Simulation summary

With r2SCAN with a full core hole, we obtain for an O atom (neighbours Ga at 2.05 Å (which has 6 O), Zn at 2.05 Å (5 O), Ga at 2.09 Å (4 O), In at 2.15 Å (5 O); 2.85 Å from the defect) at an O vacancy (charge 0; the missing O was bonded to 2 Ga and 1 Zn; nearest metals Ga at 1.6 Å, Zn at 1.6 Å, Ga at 1.7 Å, Zn at 3.1 Å and In at 3.3 Å) in amorphous form of InGaZnO4 (broadening width 1 eV, energies corrected to reproduce the experimental peak in ZnO) (remark: such values missed their lab check; a learned potential made the glass) an onset of the O K-edge absorption (where the cross-section reaches 0.25 Mb) of 531.50 eV, a centroid of the O K-edge absorption (over 528 to 548 eV) of 538.59 eV, a peak energy of the O K-edge absorption (1st of 4 peaks) of 534.8 eV, a peak energy of the O K-edge absorption (2nd of 4 peaks) of 538.9 eV, a peak energy of the O K-edge absorption (3rd of 4 peaks) of 541.2 eV and a peak energy of the O K-edge absorption (4th of 4 peaks) of 545.3 eV.
Calculations on an O atom (neighbours Ga at 1.87 Å (which has 5 O), Zn at 2.00 Å (4 O), Zn at 2.04 Å (5 O), In at 2.32 Å (6 O)) in amorphous 1:1:4 indium-gallium-zinc oxide (no defects, quench #1, broadening = 1 eV, energy calibrated to expt. ZnO peak) with r2SCAN with a full core hole (remark: such values missed their lab check; a learned potential made the glass) yield an onset of the O K-edge absorption (where the cross-section reaches 0.25 Mb) of 532.05 eV, a centroid of the O K-edge absorption (over 528 to 548 eV) of 538.84 eV, a peak energy of the O K-edge absorption (1st of 4 peaks) of 534.2 eV, a peak energy of the O K-edge absorption (2nd of 4 peaks) of 536.7 eV, a peak energy of the O K-edge absorption (3rd of 4 peaks) of 539.9 eV and a peak energy of the O K-edge absorption (4th of 4 peaks) of 542.9 eV.
Calculations on an O atom (neighbours Zn at 1.96 Å (which has 4 O), Zn at 2.02 Å (4 O), In at 2.09 Å (4 O), Zn at 2.10 Å (4 O); 2.3 Å from the defect) at an O vacancy (charge 0; the missing O was bonded to 2 In and 2 Zn; nearest metals Zn at 2.1 Å, In at 2.3 Å, Zn at 2.3 Å, In at 2.5 Å and Zn at 2.9 Å) in amorphous 5:1:6 indium-gallium-zinc oxide (broadening width 1 eV, energies corrected to reproduce the experimental peak in ZnO) with r2SCAN with a full core hole (remark: such values missed their lab check; a learned potential made the glass; it may ionize in a larger cell) yield an onset of the O K-edge absorption (where the cross-section reaches 0.25 Mb) of 531.28 eV, a centroid of the O K-edge absorption (over 528 to 548 eV) of 538.48 eV, a peak energy of the O K-edge absorption (1st of 3 peaks) of 534.4 eV, a peak energy of the O K-edge absorption (2nd of 3 peaks) of 538.1 eV and a peak energy of the O K-edge absorption (3rd of 3 peaks) of 540.8 eV.
With r2SCAN with a full core hole, we obtain for an O atom (neighbours Ga at 1.82 Å (which has 4 O), Ga at 1.84 Å (4 O), Zn at 2.25 Å (5 O), Zn at 2.41 Å (5 O)) in amorphous In-Ga-Zn oxide (In:Ga:Zn = 1:3:2) (defect-free, quenched sample 2, 1 eV broadening, energy scale calibrated to ZnO's measured peak) (remark: such values missed their lab check; a learned potential made the glass) an onset of the O K-edge absorption (where the cross-section reaches 0.25 Mb) of 532.62 eV, a centroid of the O K-edge absorption (over 528 to 548 eV) of 538.57 eV, a peak energy of the O K-edge absorption (1st of 3 peaks) of 535.6 eV, a peak energy of the O K-edge absorption (2nd of 3 peaks) of 538.0 eV and a peak energy of the O K-edge absorption (3rd of 3 peaks) of 546.9 eV.
Calculations on an O atom (neighbours Zn at 1.89 Å (which has 4 O), Zn at 2.02 Å (4 O), In at 2.10 Å (6 O), Zn at 2.14 Å (4 O)) in amorphous In-Zn-O with In:Zn = 1:3 (no defects, quench #1, broadening = 1 eV, energy calibrated to expt. ZnO peak) with LAK with a full core hole on r2SCAN geometries (remark: such values missed their lab check; a learned potential made the glass) yield an onset of the O K-edge absorption (where the cross-section reaches 0.25 Mb) of 532.08 eV, a centroid of the O K-edge absorption (over 528 to 548 eV) of 538.51 eV, a peak energy of the O K-edge absorption (1st of 3 peaks) of 533.9 eV, a peak energy of the O K-edge absorption (2nd of 3 peaks) of 537.8 eV and a peak energy of the O K-edge absorption (3rd of 3 peaks) of 546.5 eV.
Calculations on an O atom (neighbours In at 2.06 Å (which has 6 O), In at 2.11 Å (6 O), In at 2.17 Å (5 O)) in amorphous form of In2O3 (no defects, quench #3, broadening = 1 eV, energy calibrated to expt. ZnO peak) with LAK with a full core hole on r2SCAN geometries (remark: such values missed their lab check; a learned potential made the glass) yield an onset of the O K-edge absorption (where the cross-section reaches 0.25 Mb) of 530.98 eV, a centroid of the O K-edge absorption (over 528 to 548 eV) of 538.36 eV, a peak energy of the O K-edge absorption (1st of 3 peaks) of 533.1 eV, a peak energy of the O K-edge absorption (2nd of 3 peaks) of 537.6 eV and a peak energy of the O K-edge absorption (3rd of 3 peaks) of 540.2 eV.
Calculations on an O atom (neighbours Zn at 1.88 Å (which has 4 O), Zn at 2.02 Å (4 O), In at 2.06 Å (5 O), Zn at 2.25 Å (5 O)) in amorphous In-Zn-O with In:Zn = 1:1 (no defects, quench #4, broadening = 1 eV, energy calibrated to expt. ZnO peak) with r2SCAN with a full core hole (remark: such values missed their lab check; a learned potential made the glass) yield an onset of the O K-edge absorption (where the cross-section reaches 0.25 Mb) of 531.53 eV, a centroid of the O K-edge absorption (over 528 to 548 eV) of 538.52 eV, a peak energy of the O K-edge absorption (1st of 4 peaks) of 533.9 eV, a peak energy of the O K-edge absorption (2nd of 4 peaks) of 535.3 eV, a peak energy of the O K-edge absorption (3rd of 4 peaks) of 537.4 eV and a peak energy of the O K-edge absorption (4th of 4 peaks) of 546.2 eV.
With r2SCAN with a full core hole, we obtain for an O atom (neighbours Ga at 1.86 Å (which has 4 O), Zn at 1.90 Å (4 O), Zn at 1.94 Å (4 O)) in amorphous 5:1:3 indium-gallium-zinc oxide (no defects, quench #2, broadening = 1 eV, energy calibrated to expt. ZnO peak) (remark: such values missed their lab check; a learned potential made the glass) an onset of the O K-edge absorption (where the cross-section reaches 0.25 Mb) of 532.10 eV, a centroid of the O K-edge absorption (over 528 to 548 eV) of 538.56 eV, a peak energy of the O K-edge absorption (1st of 3 peaks) of 534.3 eV, a peak energy of the O K-edge absorption (2nd of 3 peaks) of 536.7 eV and a peak energy of the O K-edge absorption (3rd of 3 peaks) of 544.7 eV.